First-principles data

* Ti$_{2}$NiGa$_{2}$ (space group P4/mbm, tetragonal): r2SCAN electronic DOS at the Fermi energy 0.48 per eV per atom
* Pd$_{4}$Pt$_{2}$Bi (space group C2/m, monoclinic): r2SCAN electronic DOS at the Fermi energy 0.89 per eV per atom
* La3Pt2Ge4 (space group C2/m): r2SCAN electronic DOS at the Fermi energy 0.49 per eV per atom
* Sr$_{2}$Cu$_{4}$InGe$_{3}$ (space group P$\bar{4}$m2, tetragonal): r2SCAN electronic DOS at the Fermi energy 0.41 per eV per atom
* Ca$_{2}$RuGa$_{2}$ (space group Immm, orthorhombic): r2SCAN electronic DOS at the Fermi energy 0.52 per eV per atom
* Ni$_{3}$PdPt$_{12}$ (space group P4/mmm, tetragonal): r2SCAN electronic DOS at the Fermi energy 1.29 per eV per atom
* TaNbSe$_{3}$ (space group P2$_{1}$/m, monoclinic): r2SCAN electronic DOS at the Fermi energy 0.32 per eV per atom
* CuSn$_{3}$As$_{4}$ (space group Pmn2$_{1}$, orthorhombic): r2SCAN+rVV10 electronic DOS at the Fermi energy 0.28 per eV per atom
* Zr$_{3}$Ni$_{2}$RhZn$_{3}$ (space group P$\bar{6}$2m, hexagonal): r2SCAN electronic DOS at the Fermi energy 0.67 per eV per atom
* Ti$_{2}$V$_{5}$W$_{5}$ (space group P3m1, trigonal): r2SCAN electronic DOS at the Fermi energy 0.82 per eV per atom
* Sc$_{3}$Rh$_{4}$Si$_{4}$ (space group Immm, orthorhombic): r2SCAN electronic DOS at the Fermi energy 0.44 per eV per atom
* CaRhAs2 (space group P4/nmm): r2SCAN electronic DOS at the Fermi energy 0.51 per eV per atom